First-principles data

Task: estimate the r2SCAN+rVV10 result for Cr2SI3 (Ima2).
Answer: ρ_calc 5.11 g/cm^3, energy above the convex hull of competing phases 86 meV atom⁻¹, cohesive energy per atom 3.14 eV atom⁻¹ and DOS at E_F 0.41 per eV per atom